Computed values

Nb3Cr3N [Fd-3m] / r2SCAN meta-GGA (remark: metallic, and in good metals electrons carry most of the heat) / bulk/shear modulus ratio: 1.81 / longitudinal speed of sound: 6.86 km s⁻¹ / transverse sound velocity: 3.87 km s⁻¹ / mean sound velocity vm: 4.31 km s⁻¹ / θ_Debye: 539 K / minimum phonon thermal conductivity: 1.4 W/m·K
Ca3Zn2Ga [P4/mmm] / r2SCAN meta-GGA / volume: 24.4 A^3/atom
ordered FeGa0.25Al0.75 [Pmmm] / r2SCAN meta-GGA / calculated band gap Eg: 0.00 eV
antiperovskite Ce3AlC / r2SCAN meta-GGA / real part ε1 of the complex permittivity for 633 nm light: -1.3 / imaginary permittivity ε″ at 633 nm: 18
BaIrF6 [R-3] / HSE06 hybrid DFT / largest unsigned sphere-projected magnetic moment among iridium sites: 0.54 Bohr magnetons
C6H6IN [P32] / r2SCAN+rVV10 shifted to the HSE06 gap / refractive index perpendicular to the c axis at 589 nm: 2.01 / refractive index n in the crystallographic c direction at λ = 589 nm: 1.83
C14H11EuN2O11 [P-1] / r2SCAN+rVV10 / ΔE_hull: 160 meV/atom / atomization energy per atom: 5.31 eV per atom / mass per unit volume: 2.34 g/cm^3
YbBeF4 [P21/c] / r2SCAN+SOC / spin splitting of the valence band: 0.00 meV / VB spin-splitting coefficient α: 0.00 eV Å / magnitude of the conduction-band spin splitting: 0.00 meV / spin-splitting coefficient α for conduction electrons: 0.00 eV Å
Zr13Ru2 [P-1] / r2SCAN meta-GGA / volume: 22.1 A^3/atom
CuScOSe [P2221] / HSE06 hybrid DFT / calculated Eg (direct): 2.08 eV / calculated band gap with SOC: 2.06 eV
In2(HPO3)3 [P63/m] / r2SCAN meta-GGA / EFG tensor eigenvalue Vzz for In: 0.56 ×10²¹ V/m² / asymmetry parameter η of the In EFG tensor: 0.00 / absolute value of eQV_zz/h at the indium nucleus: 10.5 MHz / frequency of the uppermost In NQR line: 1.75 MHz / EFG tensor eigenvalue Vzz for H: 1.76 ×10²¹ V/m² / asymmetry parameter η of the H EFG tensor: 0.01
YV6Sn4Ge2 [P6/mmm] / r2SCAN meta-GGA / spontaneous magnetization: 0.055 T / spin polarization at the Fermi level: -20 %